VRh6Sb (P4/mmm) / DFT (r2SCAN) / V_zz at the V nucleus 0.88 ×10²¹ V/m² / electric field gradient asymmetry η at the vanadium nucleus 0.00 / V NQCC (absolute value) 1.11 MHz / frequency of the uppermost V NQR line 0.238 MHz / V_zz at the Sb nucleus 6.65 ×10²¹ V/m² / electric field gradient asymmetry η at the antimony nucleus 0.00